Calculated properties

At the r²SCAN level, a Ga atom (with a share of the trapped electrons; neighbours O at 1.89, 1.92 and 2.08 Å; nearest metal Ga at 2.54 Å; 1.28 Å from the defect) at an O vacancy holding one H (charge -1; as H on metal; the missing O was bonded to 3 Ga; nearest metals Ga at 1.3 Å, Ga at 1.6 Å, Ga at 2.6 Å, Ga at 3.5 Å and Ga at 3.5 Å) in amorphous Ga2O3 (remark: such values missed their lab check; a learned potential made the glass; metals trap two of the electrons, and in HSE06 such forms are almost never as stable as charge +1) shows a NQCC C_Q for Ga-71 of -33.3 MHz and an asymmetry η$_{Q}$ of the quadrupole coupling tensor of 0.76.

According to HSE06 on r2SCAN geometries, a Ga atom (bonded to 4 O; 3.28 Å from the defect) at interstitial H (charge -1; as a hydroxyl; nearest metals Zn at 2.3 Å, Zn at 2.5 Å, Zn at 2.6 Å, In at 2.7 Å and Ga at 3.3 Å) in amorphous InGaZnO4 (remark: such values missed their lab check; a learned potential made the glass; it may ionize in a larger cell; metals trap two of the electrons, and in HSE06 such forms are almost never as stable as charge +1) has a NQCC C_Q for Ga-71 of -18.0 MHz.

According to LAK on r2SCAN geometries, a Ga atom (bonded to 4 O; 3.68 Å from the defect) at an O vacancy holding one H (charge +1; as H on metal; the missing O was bonded to 3 Ga; nearest metals Ga at 1.8 Å, Ga at 2.0 Å, Ga at 2.1 Å, Ga at 2.8 Å and Ga at 3.4 Å) in a-InGaZnO (In:Ga:Zn = 1:4:1) (remark: such values missed their lab check; a learned potential made the glass) has a NQCC C_Q for Ga-71 of 16.4 MHz.

According to LAK on r2SCAN geometries, a Ga atom (bonded to 5 O; 3.57 Å from the defect) at an O vacancy holding one H (charge -1; as H on metal; the missing O was bonded to 3 Ga; nearest metals Ga at 1.5 Å, Ga at 1.7 Å, Ga at 1.9 Å, Ga at 3.3 Å and Ga at 3.5 Å) in amorphous Ga-Zn mixed oxide with a molar Ga-to-Zn ratio of 5:1 (remark: such values missed their lab check; a learned potential made the glass; metals trap two of the electrons, and in HSE06 such forms are almost never as stable as charge +1) has a NQCC C_Q for Ga-71 of -22.4 MHz.